evGW0@r2SCAN run on Ga5InP4As2 [P3m1], lattice parameters set to InAl5P4As2 values finished: theoretical smallest direct gap = 1.367 eV
r²SCAN run on KTiF2BrCl [I4/mmm] finished: formation energy = -2.7 eV/atom
SevenNet-0 (machine-learned potential) run on NiFe2Mn2 [I4mm] finished: shear modulus (Hill average) = 106.6 GPa, Young's modulus (Hill average) = 285.0 GPa, elastic constant C11 = 532.4 GPa, elastic constant C12 = 164.0 GPa, elastic constant C13 = 225.9 GPa, elastic constant C33 = 351.1 GPa
GGA-PBEsol run on MnV2 [I4/mmm], biaxially strained by -1% in the (110) plane (remark: without LO-TO splitting) finished: highest zone-center phonon frequency = 368 cm-1